Calculated properties

With r2SCAN + spin-orbit coupling, we obtain for TiCaN$_{2}$ in Pna2$_{1}$, orthorhombic a r2SCAN gap with the coupling of 2.38 eV.
With r2SCAN + spin-orbit coupling, we obtain for C$_{16}$H$_{13}$Cl in P$\bar{1}$, triclinic a r2SCAN gap with the coupling of 3.30 eV.